Computed values

Task: estimate the DFT (r2SCAN) result for an N vacancy near the interface of Si$_{3}$N$_{4}$ deposited on the polar faces of GaN (in GaN, 0.8 Å from interface 2 (GaN (000$\bar{1}$), N face, against Si$_{3}$N$_{4}$), 3 Ga + 1 Si neighbours) (remark: one site in one model; shallow levels aren't counted).
Answer: thermodynamically stable charge state for E$_{F}$ at the GaN valence band maximum 1 e and most stable defect charge when the Fermi energy is at the bottom of the GaN conduction band -1 e